Calculated properties

| formula | case | method | remark | O 1s chemical shift in binding energy, referenced to the average of all O sites in the defect-free film [eV] |
|---|---|---|---|---|
| amorphous InGaZnO4 (a-InGaZnO4) | O atom (neighbours Ga at 1.85 Å (which has 4 O), Zn at 1.94 Å (4 O), Ga at 1.95 Å (5 O)), melt-quench model no. 8, without defects | LAK ΔSCF on r²SCAN geometries | not checked against measurements; a learned potential made the glass | -0.45 |